Computed values

Compound & Symmetry & System & Functional & Remark & Result \\
\hline
ordered WSe$_{1.75}$Te$_{0.25}$ & P3m1, No. 156 & -4.5% (0001) biaxial strain & PET-MAD-S 1.6+D3(BJ) (machine-learned potential) & - & E$_{strain}$ 61.56 meV atom⁻¹; mean in-plane stress σ$_{∥}$ (positive = tensile) -10.73 GPa \\
ordered Hf$_{0.5}$Zr$_{0.5}$N & P$\bar{6}$m2, No. 187 & under biaxial strain of +2.4% in the (0001) plane, other dimensions fixed & PET-OMAD-S (machine-learned potential) & - & E$_{strain}$ 23.18 meV atom⁻¹; mean in-plane stress σ$_{∥}$ (positive = tensile) 12.73 GPa \\
ordered Zr$_{0.25}$Ti$_{0.75}$N & Pm$\bar{3}$m, No. 221 & under uniaxial strain of +2% in the [001] direction & MACE-MPA-0 (machine-learned potential) & - & E$_{strain}$ 5.236 meV atom⁻¹; stress along the uniaxial loading direction (positive for tension) 7.750 GPa \\
ordered In$_{0.25}$Ga$_{0.75}$Sb & P$\bar{4}$3m, No. 215 & -1.5% (111) biaxial strain & optB88-vdW & doubtful: it includes the strain energy of another functional's geometry & E$_{strain}$ 4.100 meV atom⁻¹ \\
wurtzite gallium monophosphide & - & under biaxial strain of -1.5% in the (0001) plane, other dimensions fixed & GFN1-xTB (tight binding) & - & E$_{strain}$ 5.706 meV atom⁻¹; mean in-plane stress σ$_{∥}$ (positive = tensile) -2.787 GPa \\
Ni$_{3}$AgCu$_{2}$Sn$_{2}$ & Cmmm, No. 65 & +1.6% (100) biaxial strain & PET-OMat-S (machine-learned potential) & - & E$_{strain}$ 2.503 meV atom⁻¹; mean in-plane stress σ$_{∥}$ (positive = tensile) 1.712 GPa \\
ordered SnS$_{1.75}$Se$_{0.25}$ & Pm, No. 6 & under uniaxial strain of +3% in the [100] direction, other dimensions fixed & PBE+D3(BJ) & - & E$_{strain}$ 7.271 meV atom⁻¹; stress along the uniaxial loading direction (positive for tension) 3.348 GPa \\
Ni$_{20}$B$_{6}$Sn$_{3}$ & Fm$\bar{3}$m, No. 225 & under uniaxial strain of +1.5% in the [111] direction & PET-OMat-S (machine-learned potential) & - & E$_{strain}$ 1.457 meV atom⁻¹; stress along the uniaxial loading direction (positive for tension) 2.945 GPa \\
ordered GeTe$_{0.5}$Se$_{0.5}$ & Pmc2$_{1}$, No. 26 & +1.2% (001) biaxial strain & rVV10 & - & E$_{strain}$ 1.827 meV atom⁻¹; mean in-plane stress σ$_{∥}$ (positive = tensile) 0.862 GPa \\
ordered Ta$_{0.5}$Nb$_{0.5}$P & Imm2, No. 44 & under uniaxial strain of +0.75% in the [010] direction & PET-MAD-S 1.6 (machine-learned potential) & - & E$_{strain}$ 0.662 meV atom⁻¹; stress along the uniaxial loading direction (positive for tension) 1.761 GPa \\
ZrSi5N8 & I-4 & -1.6% uniaxial strain along [100] & PET-OMAD-S (machine-learned potential) & - & E$_{strain}$ -0.587 meV atom⁻¹; stress along the uniaxial loading direction (positive for tension) 0.808 GPa \\
ZrTiO4 & Cmmm & +3% shear strain between [100] and [010] & PET-OMAD-S (machine-learned potential) & - & E$_{strain}$ 1.236 meV atom⁻¹; τ 1.176 GPa \\
Hf$_{2}$Ta$_{3}$V$_{2}$C$_{7}$ & R3m, No. 160 & +2.4% (0001) biaxial strain & MACE-MPA-0 (machine-learned potential) & - & E$_{strain}$ 22.97 meV atom⁻¹; mean in-plane stress σ$_{∥}$ (positive = tensile) 13.60 GPa \\
diindium trioxide & P3$_{1}$21, No. 152 & +0.5% (11$\bar{2}$0) biaxial strain & GGA-PBEsol & - & E$_{strain}$ 0.374 meV atom⁻¹; mean in-plane stress σ$_{∥}$ (positive = tensile) 1.214 GPa \\
Zn6S2Se3Te & Cm & -1.2% uniaxial strain along [010] & GGA-PBEsol & - & E$_{strain}$ 0.834 meV atom⁻¹; stress along the uniaxial loading direction (positive for tension) -0.998 GPa \\
Ti$_{3}$IrSi$_{4}$ & Pm, No. 6 & -1% (001) biaxial strain & MACE-MPA-0 (machine-learned potential) & - & E$_{strain}$ 1.736 meV atom⁻¹; mean in-plane stress σ$_{∥}$ (positive = tensile) -1.951 GPa \\
wurtzite zinc monoxide & - & -0.75% (0001) biaxial strain & GGA-PBE & - & E$_{strain}$ 0.998 meV atom⁻¹; mean in-plane stress σ$_{∥}$ (positive = tensile) -1.573 GPa \\
GdRu$_{2}$ & Fd$\bar{3}$m, No. 227 & +1.2% (001) biaxial strain & PET-OMat-S (machine-learned potential) & - & E$_{strain}$ 0.371 meV atom⁻¹; mean in-plane stress σ$_{∥}$ (positive = tensile) 0.461 GPa \\
WPtNi & Imm2 & +3.6% shear strain between [001] and [100] & SevenNet-0 (machine-learned potential) & - & E$_{strain}$ 1.285 meV atom⁻¹; τ 0.850 GPa \\
Fe$_{4}$PtNi$_{3}$ & C2/m, No. 12 & under biaxial strain of +2% in the (001) plane, other dimensions fixed & EAM (force field) & - & E$_{strain}$ 10.01 meV atom⁻¹; mean in-plane stress σ$_{∥}$ (positive = tensile) 6.524 GPa \\
Hf$_{5}$ZrN$_{6}$ & P$\bar{6}$m2, No. 187 & under biaxial strain of -3% in the (0001) plane, other dimensions fixed & PET-MAD-S 1.6 (machine-learned potential) & - & E$_{strain}$ 39.25 meV atom⁻¹; mean in-plane stress σ$_{∥}$ (positive = tensile) -20.12 GPa \\
ordered Hf$_{0.75}$Ti$_{0.25}$N & C2/m, No. 12 & -0.75% (010) biaxial strain & PET-OMat-S (machine-learned potential) & - & E$_{strain}$ 1.902 meV atom⁻¹; mean in-plane stress σ$_{∥}$ (positive = tensile) -3.654 GPa \\
LaNdCuO4 & I4mm & -0.8% uniaxial strain along [110] & GGA-PBE & doubtful & E$_{strain}$ 1.004 meV atom⁻¹ \\
SnBiSbTe4 & - & sheet, +2% uniaxial strain in its plane, at right angles to a shortest lattice vector & PET-OMat-S (machine-learned potential) & - & E$_{strain}$ 1.692 meV atom⁻¹; uniaxial stress (tension positive) 1.102 N/m \\
BaSi$_{6}$N$_{8}$ & Imm2, No. 44 & [001], [010] shear strain component = +3.6% & MACE-MPA-0 (machine-learned potential) & - & E$_{strain}$ 3.672 meV atom⁻¹; τ 2.659 GPa \\
Ru3PtRh2 & P3m1 & -2% biaxial strain in the (0001) plane & GGA-PBE & doubtful: it includes the strain energy of another functional's geometry & E$_{strain}$ 67.59 meV atom⁻¹ \\
ordered ZnS$_{0.5}$Se$_{0.5}$ & P3m1, No. 156 & +2% (0001) biaxial strain & SevenNet-l3i5 (machine-learned potential) & - & E$_{strain}$ 6.407 meV atom⁻¹; mean in-plane stress σ$_{∥}$ (positive = tensile) 2.262 GPa \\
Hf2Zr3CN4 & R-3m & -1% biaxial strain in the (0001) plane & PET-MAD-S 1.6 (machine-learned potential) & - & E$_{strain}$ 3.013 meV atom⁻¹; mean in-plane stress σ$_{∥}$ (positive = tensile) -4.018 GPa \\
clausthalite (lead monoselenide) & - & +1% (111) biaxial strain & MACE-MPA-0 (machine-learned potential) & - & E$_{strain}$ 1.119 meV atom⁻¹; mean in-plane stress σ$_{∥}$ (positive = tensile) 0.591 GPa \\
Cd$_{2}$AsCl & P3m1, No. 156 & -2.4% (0001) biaxial strain & GGA-PBE & - & E$_{strain}$ 9.816 meV atom⁻¹; mean in-plane stress σ$_{∥}$ (positive = tensile) -2.038 GPa \\
sodium metaniobate & R3c, No. 161 & under biaxial strain of +2.4% in the (0001) plane, other dimensions fixed & WC & - & E$_{strain}$ 11.36 meV atom⁻¹; mean in-plane stress σ$_{∥}$ (positive = tensile) 5.833 GPa \\
rock-salt scandium(III) nitride & - & under biaxial strain of +3% in the (111) plane, other dimensions fixed & GGA-PBEsol & - & E$_{strain}$ 31.55 meV atom⁻¹; mean in-plane stress σ$_{∥}$ (positive = tensile) 13.99 GPa \\